Simulation summary

Cr2O3 in R-3c, at 10 GPa | GGA-PBE | a 4.860 Å | length of lattice vector c 13.68 Å | theoretical density 5.411 g cm⁻³ | mean nearest-neighbor separation 1.937 Å | shortest O–neighbor distance in the first coordination shell 1.937 Å | longest O–neighbour distance in the first coordination sphere 2.004 Å [observed: Cr2O3 (R-3c) at ambient pressure: density 5.22 g/cm³ (296 K, bulk); Cr2O3 (corundum, R-3c) at ambient pressure: a = 4.957, c = 13.584 Å]
Sr2CuO2Br2 in I4/mmm, +2.4% biaxial strain in the (100) plane, other dimensions held | PBE+D3(BJ) | DOS near EF (about ±0.2 eV) 0.141 states/eV per atom | strain energy per atom 6.126 meV per atom | ⟨σ∥⟩ (tension positive) 2.179 GPa
CdAl2CGe in P3m1, on the lattice of MgAl2CGe | WC | DOS near EF (about ±0.2 eV) 0.216 states/eV per atom
SnGe in I-4m2 | WC | DOS near EF (about ±0.2 eV) 0.429 states/eV per atom | Fermi velocity averaged over the Fermi surface 12.54 10⁵ m/s
ZnSiN2 in P3m1, at 9 GPa | PBE+D2 | cell volume per atom 10.1 Å³ per atom
SrGaAl2Si in P-3m1 | r²SCAN+SOC | DOS near EF (about ±0.2 eV) 0.294 states/eV per atom
MgHgCl4 in P-4m2 | HSE06@PBE | computed lowest direct band-gap energy E_dir 3.678 eV
AgCrSSe in R3m, +0.5% uniaxial strain along [0001] | PET-OMat-S (machine-learned potential) | cell volume per atom 20.0 Å³ per atom